Simulation summary

Q: What does r2SCAN give for zincblende MgTe?
A: The directionally averaged hole effective mass (harmonic mean) is 0.465 mₑ.

Q: What does PBE+D3(BJ) give for Li2Sn2O5 (space group No. 37) (+1.5% axial strain in the [010] direction)?
A: The directionally averaged hole effective mass (harmonic mean) is 3.320 mₑ.

Task: estimate the r2SCAN result for MnGaS2I (space group No. 10).
Answer: directionally averaged hole effective mass (harmonic mean) 0.508 mₑ and maximum atom-resolved spin moment 4.338 μB

Q: What does LDA give for GaB4N3As2 (space group Cm)?
A: The directionally averaged hole effective mass (harmonic mean) is 0.487 mₑ.

Q: What does TASK give for Ba2TiSnO6 (space group Pmm2) (+1.6% uniaxial strain along [001]) (remark: doubtful)?
A: The directionally averaged hole effective mass (harmonic mean) is 1.232 mₑ.

Task: estimate the PBEsol result for Sn3SiO8 (space group No. 3) (+2% axial strain in the [100] direction) (remark: doubtful).
Answer: directionally averaged hole effective mass (harmonic mean) 2.204 mₑ

Q: What does PBE give for GaScBN3 (space group No. 156)?
A: The directionally averaged hole effective mass (harmonic mean) is 0.696 mₑ.

Q: What does r2SCAN give for Pb2ZrTiO6 (space group No. 25) (remark: doubtful)?
A: The directionally averaged hole effective mass (harmonic mean) is 0.537 mₑ.

Q: What does r2SCAN give for cubic CaTiO3 (space group No. 221) (remark: doubtful)?
A: The directionally averaged hole effective mass (harmonic mean) is 1.166 mₑ.

Task: estimate the PBE+rVV10L result for Cu2PbO2 (space group No. 15) (-2.25% (001) biaxial strain) (remark: doubtful).
Answer: directionally averaged hole effective mass (harmonic mean) 1.504 mₑ

Task: estimate the PBE result for SrFe2HfO6 (space group No. 146) (+2% (0001) biaxial strain).
Answer: directionally averaged hole effective mass (harmonic mean) 3.196 mₑ, maximum atom-resolved spin moment 3.748 μB, elastic strain energy 8.143 meV per atom and average in-plane stress (tensile positive) 5.514 GPa

Q: What does PBEsol give for Pb3ZrTi2O9 (space group No. 25) (-1% (001) biaxial strain) (remark: doubtful)?
A: The directionally averaged hole effective mass (harmonic mean) is 0.499 mₑ.